{"compound": "gas-phase reaction Hf(NMe2)3(NEt2) → Hf(NMe2)3 + NEt2", "method": "ωB97M-V//PBE0-D3(BJ)", "remark": "not checked against measurements", "bond dissociation enthalpy (BDE) at 298 K [kJ/mol]": 395.3, "free energy change ΔG for the reaction at 298 K, 1 bar [kJ/mol]": 337, "free energy change ΔG for the reaction at 500 K, 1 bar [kJ/mol]": 296, "free energy change ΔG for the reaction at 700 K, 1 bar [kJ/mol]": 256}